| Formula | Space group | Case | Theory | Remark | Result | lab value |
|---|---|---|---|---|---|---|
| aqueous conversion of [ZrF(OH)(H2O)6]²⁺ (dodecahedral, singlet) to [ZrF(OH)(H2O)4]²⁺ (octahedral, singlet) | - | balancing H2O in the liquid state | r2SCAN-D4/SMD//B3LYP-D4 with no outer waters | not checked against measurements | standard Gibbs energy change (ΔG°, 25 °C) 10.3 kJ/mol | - |
| bare Mo(110) | - | reaction Ru(PhEt)(Et-chd) → C16H21Ru* + H* (by C-H scission; Ru(PhEt)(Et-chd) = (1-ethyl-1,4-cyclohexadiene)(ethylbenzene)ruthenium), 1.12 nm² cell | RPBE//r2SCAN+rVV10 | r2SCAN+rVV10 missed its lab check on barriers; crowded by its periodic images; the adsorbed molecule has a nearly broken bond | E_TS − E_IS, with the adsorbed state as initial state (IS) 0.09 eV | - |
| Mn substituting for Ru at the Σ3 (111)[1-10] symmetric tilt grain boundary in CsCl-type RuAl | - | one solute atom per 0.62 nm² | DFT-PBEsol | not checked against measurements; the fracture surfaces are metastable | Rice-Wang embrittlement energy per solute atom, signed negative for embrittlers and positive for cohesion enhancers, solute at its lowest-energy site on either fracture surface -0.95 eV | - |
| gaseous Si(nBu)F3 | - | name: butyltrifluorosilane | ωB97X-D3(BJ) | - | q_Hirshfeld(Si) 0.58 e; Hirshfeld charge on the butyl ligand 0.00 e; q_Hirshfeld per F atom -0.19 e | - |
| gaseous HfCp2F | - | name: bis(cyclopentadienyl)fluorohafnium | ωB97M-V//ωB97X-D3(BJ) | - | Hf 5d contribution to the orbital from which the electron is removed in vertical ionisation 68 %; Hf 6s contribution to the orbital from which the electron is removed in vertical ionisation 16 %; C 2p contribution to the orbital from which the electron is removed in vertical ionisation 11 %; portion of the vertically ionised orbital falling outside the shells occupied in the free atoms 4 %; r_rms of the orbital vacated on vertical ionisation 1.8 Å | - |
| O segregated at the Σ9 (221)[11̄0] symmetric tilt grain boundary in fcc Rh | - | areal solute density 1/0.87 nm⁻² | DFT (r2SCAN) | this method missed its lab check | ΔE_seg for the lowest-energy segregation site, bulk Rh interstitial reference (negative = attractive) -0.99 eV | - |
| amorphous Si₃N₄ with 4.3×10¹⁴ cm⁻² NH₂ and 4.3×10¹⁴ cm⁻² NH | - | reaction C5H9O2* + H* → tBuCOOH at a full inhibitor layer of pivalic acid (bound by tBuCOOH + NH2* → C5H9O2* + NH3; 3.4 per nm²), 1.16 nm² of surface per supercell | HSE06-D3(BJ)//r2SCAN+rVV10 | r2SCAN+rVV10 missed its lab check on layers' densities and losses; a higher saddle may lie on the way; its edge-sharing tetrahedra may be unusually reactive; one patch of a glass that a learned potential made; the slab has a lower form | reaction barrier 3.16 eV | - |
| equilibrium in water between reactants [Sb(OH)₆]⁻ + Cl⁻ + H⁺ and products [SbCl(OH)₅]⁻ + H₂O | - | - | PBE0-D3(BJ)/SMD//B3LYP-D4 with 12 explicit outer waters | not checked against measurements, and ωB97M-V/SMD's mean absolute error on binding constants is 1.8 log units | log10(K_eq) at T = 25 °C -0.6 | - |
| clean (001) surface of C54-type TiSi₂ | - | reaction hexyne → C6H9* + H* (by C-H scission; hexyne = 3-hexyne), 1.57 nm² of surface per supercell | RPBE//r2SCAN+rVV10 | not checked against measurements; the slab has a lower form | energy of the adsorbed products relative to the separated reactants -0.83 eV | - |
| single W adatom on a free-standing h-BN monolayer containing a single N vacancy | - | - | rev-vdW-DF2 on r2SCAN+rVV10 geometries | not checked against measurements; assumes that the spin changes freely; leaving the opening costs more | activation energy for passing through the sheet from above, starting from the landing site 2.57 eV; through-sheet diffusion barrier from below, starting at the landing site 2.57 eV | - |
| splitting of surface-bound CH₃CH₂OH into surface-bound CH₂CH₂OH and one H adatom on Ru(0001) with C6H5C2H5 preadsorbed at an areal density of 1.3 nm⁻² | - | 1.59 nm² cell, PhEt: ethylbenzene | RPBE//rev-vdW-DF2 | the reactant is unbound in this method, so this means little | activation energy (E_a) relative to the adsorbed reactant state 1.38 eV | - |
| bare NiAl(110) | - | S atom (in OS; bonded to O, and to Ni and Al of the surface) of reacted SOCl2 (split into OS (on Al and Ni) and 2 × Cl (on Al and Ni)), coverage 1.08 per nm² | r2SCAN ΔSCF on r2SCAN+rVV10 geometries | its lab check passed, but had no case like this; other products may be lower | S 2p3/2 XPS peak position on a Fermi-referenced binding-energy scale calibrated with one measured line 162.60 eV | - |
| wurtzite aluminum nitride | - | Zr_{Al}, energetically preferred configuration in each charge state | DFT (r2SCAN) | not checked against measurements | (0/+) defect level above the top of the valence band 4.06 eV; shift per unit pressure of the (+1/0) defect level measured from the valence band edge, E_T − E_V 6 meV/GPa; pressure dependence of the (+1/0) level depth below E_C, d(E_C − E_T)/dP 36 meV/GPa | - |
| copper (111) surface, bare before adsorption, with 13.7 × 10¹⁴ H atoms/cm² adsorbed | - | periodic surface cell, 0.66 nm² in area | r2SCAN+rVV10 | - | number of severed backbonds in the slab cell 0.0 | - |
| gas-phase reaction TaCl4(hfac) → TaCl4 + hfac | - | hfac: hexafluoroacetylacetonato | a collision-limit estimate on r2SCAN-D4//PBE0-D3(BJ) | not checked against measurements | upper limit of log10 k∞ (k∞ in s⁻¹) at 200 °C -23.1; upper limit of log10 k∞ (k∞ in s⁻¹) at 300 °C -15.3; upper limit of log10 k∞ (k∞ in s⁻¹) at 400 °C -9.9 | - |
| a-In-Zn-O (cation ratio In:Zn = 1:2) | - | metal with a share of the trapped electrons at interstitial H (charge -1; with two electrons trapped on metals) | DFT (r2SCAN) | such values missed their lab check; a learned potential made the glass; most sites may ionize in a larger cell; most sites are probably less stable than at charge +1 | average magnitude of C_Q(⁶⁷Zn) over 4 such Zn sites 17.9 MHz; smallest magnitude of C_Q = e²qQ/h for ⁶⁷Zn among 4 sites where the species is Zn 14.8 MHz; largest absolute ⁶⁷Zn NQCC (C_Q) of 4 sites with Zn in that position 22.9 MHz; SD (1σ) of abs(C_Q) for ⁶⁷Zn over 4 Zn sites 3.5 MHz | - |
| pair of neutral Mn and Ag atoms in vacuum | - | head-on impact, CM-frame energies, lowest electronic state obtained | scalar-relativistic r2SCAN | not checked against measurements | minimum internuclear distance at a collision energy of 1000 eV 0.604 Å; minimum internuclear distance at a collision energy of 3000 eV 0.4256 Å | - |
| CH bound to the Si-terminated (210) face of HfSi (unit cell with b < c < a) | - | - | rev-vdW-DF2 | this method missed its lab check | E_f (vs. CH₄(g), H₂(g)) 1.06 eV | - |
| MoO₂(NH₂)Cl₂* → MoO₂(NH₂)Cl* + Cl* on the Mo/N-terminated β-Mo₂N(001) surface | - | - | harmonic transition-state theory on r2SCAN+rVV10//rev-vdW-DF2 | the same calculation in rev-vdW-DF2 missed its lab check on barriers | log10 k_fwd (s⁻¹) at 200 °C 12.0; log10 k_fwd (s⁻¹) at 300 °C 12.2; log10 k_fwd (s⁻¹) at 400 °C 12.3; log10 of the reverse rate coefficient in s⁻¹ per surface site at 300 °C, for unit coverages of the reacting species 1.8 | - |
| 3C-SiC (F-43m) with P on 3.12% of the C sites (1.5×10²¹ cm⁻³) | - | periodic array of neutral dopants, at the undoped r2SCAN lattice, no spin-orbit coupling | LAK on r2SCAN geometries | not checked against measurements | conduction band edge shift ΔE_c on doping (lowest split level) -0.387 eV; lowest-sublevel spectral weight of the split conduction band minimum (CBM) 33 %; doping-induced shift of the second-lowest level of the split conduction band edge -0.042 eV; spectral weight of the second-lowest level of the split conduction band edge 66 % | - |
| C₆H₆O₃(aq) | - | singlet, protonated at phenolic O; ligand, in any protonation state: maltolate | ωB97M-V/SMD//B3LYP-D4 with no outer waters | - | HOMO energy -8.840 eV; LUMO level (possibly a diffuse orbital) 0.680 eV; solvation energy ΔE_solv in implicit solvent -30.5 kJ/mol; total dipole μ_tot 6.13 D | - |
| the aqueous oxidation of the Si-H bond of Si(SiH3)3-H (a cluster model of silicon) by peracetic acid with HF | - | 3 further explicit waters, etchant at 1 mol/L, its parts already together, one-step oxidation | ωB97M-V/C-PCM//B3LYP-D4 | this method missed its lab check; B3LYP-D4 and ωB97M-V disagree, so the saddle may be misplaced; probably too high, as this functional overestimates saddles with a long O-O bond | ΔG‡(25 °C, largest rise from reactants or any earlier minimum) 147.6 kJ/mol; log10 of the reaction rate per bond in 1/s from the Eyring equation at 25 °C with the preassociated etchant complex at 1 M -13.1 | - |
| polar orthorhombic (space group No. 29) ZrO₂ with Si on 3.12% of cation sites and uncompensated V_O on 3.12% of the O sublattice | - | zero stress, single Zr₃₁SiO₆₂ SQS cell, homogeneous polarization switching with polar and spacer layers interchanged | HSE06 on r2SCAN+rVV10 geometries | - | calculated band-gap energy (at the transition state) 1.94 eV | - |
| LaZn₅ | P6/mmm, hexagonal | - | DFT (r2SCAN) | - | lattice constant a 5.427 Å; lattice parameter c 4.200 Å | a = 5.43, c = 4.23 Å (Zn5Ca type) |
| Si(111), with one H on each top Si atom | - | etch step (*Si)3SiBr + Br2(g) → (*Si)2SiBr2 + *SiBr (Br2 breaking the Si-Si back bond), 1.15 nm² cell | transition-state theory on RPBE//r2SCAN+rVV10 | r2SCAN+rVV10 missed its lab check on barriers; a lower path may exist | log₁₀ of the barrier-crossing rate (s⁻¹ per free site) from the gas phase at 25 °C and 1 Torr -30.5; log₁₀ of the barrier-crossing rate (s⁻¹ per free site) from the gas phase at 250 °C and 1 Torr -16.6; log₁₀ of the barrier-crossing rate (s⁻¹ per free site) from the gas phase at 600 °C and 1 Torr -9.1 | - |
| amorphous In-Zn oxide (In:Zn = 1:1) | - | Zn atom (bonded to 4 O; 2.46 Å from the defect) at an O vacancy holding two H (charge +2; as one H on metal and a hydroxyl; the missing O was bonded to 2 In and 1 Zn; nearest metals Zn at 1.9 Å, In at 2.0 Å, In at 2.3 Å, In at 3.2 Å and In at 3.4 Å) | LAK on r2SCAN geometries | such values missed their lab check; a learned potential made the glass | ⁶⁷Zn C_Q -17.4 MHz | - |
| elementary step NH₃* + Cl* → NH₂* + HCl* on Al/Co-terminated CoAl(110) | - | - | r2SCAN+rVV10//rev-vdW-DF2 | not checked against measurements; the slab's lower magnetic state isn't used | ΔE_rxn (species adsorbed separately) 1.86 eV | - |
| NbAs | I41md | free-standing 1.13 nm thick (112) film, 10 atomic layers, unlike faces with the top one Nb-terminated, 300 K, current along [1-10] | RPBE on rescaled r2SCAN geometries | not checked against measurements; functionals differ widely on its moments | G_ball/W 1.95 G₀/nm; G_ballistic/A 0.133 ×10¹⁵ S/m²; ratio of ballistic conductance per cross-sectional area to that of the bulk 2.20; electrical conductivity normalized to the bulk value for the same constant relaxation time 0.500; majority-spin ballistic conductance fraction G_maj/(G_maj + G_min) 51 % | - |
| the aqueous oxidation of the Si-H bond of Si(SiH3)2F-H (a cluster model of silicon) by H2O2 | - | 3 further explicit waters, etchant at 1 mol/L, multistep oxidation | DLPNO-CCSD(T)/CBS//B3LYP-D4 plus ωB97M-V/SMD solvation | this method missed its lab check | free energy of the pre-reaction complex with respect to the isolated reactants at 25 °C 29.2 kJ/mol; ΔG(INT) vs. separated reactants (adduct, 25 °C) 55.8 kJ/mol; Gibbs free energy change from the free reactants to the second transition state (H–O bond forms as the Si–H and O–O bonds break) at 25 °C 110.9 kJ/mol; free energy of the product complex with respect to the isolated reactants at 25 °C -423.1 kJ/mol | - |
| amorphous phase of InGaZnO₄ (3 K/ps quench) | - | O atom (of a hydroxyl; neighbours In at 2.19 Å (which has 6 O), In at 2.21 Å (6 O), In at 2.26 Å (6 O); H at 1.021 Å; 1.02 Å from the defect) at interstitial H (charge +1; as a hydroxyl; nearest metals Ga at 2.5 Å, Ga at 2.6 Å, In at 2.6 Å, In at 2.7 Å and In at 2.7 Å) | HSE06 on r2SCAN geometries | such values missed their lab check; a learned potential made the glass | ¹⁷O NMR quadrupolar coupling parameter C_Q -2.72 MHz; EFG tensor asymmetry 0.16 | - |
| cubic niobium carbide | - | no grain boundaries, completely diffuse surface scattering, orientation average | PBEsol + a Boltzmann size-effect model | not checked against measurements; its bulk resistivity comes from a calculation that missed its lab check | ρ(295 K) of a square wire, w = h = 5 nm 31.8 μΩ·cm; ρ(295 K) of a square wire, w = h = 10 nm 24.4 μΩ·cm; ρ(295 K) of a square wire, w = h = 20 nm 21.0 μΩ·cm; ρ(295 K) of a square wire, w = h = 50 nm 19.1 μΩ·cm | - |
| Pca2_1 HfO₂:(Gd,Ti) with 6.25% Gd and 3.12% Ti on the cation sublattice and 1.56% charge-compensating V_O on the O sublattice | - | zero stress, one Hf₂₉Gd₂TiO₆₃ special quasirandom structure (SQS) | r2SCAN+rVV10 | not checked against measurements | a 5.236 Å; b-axis lattice constant 5.046 Å; lattice constant c 5.074 Å | - |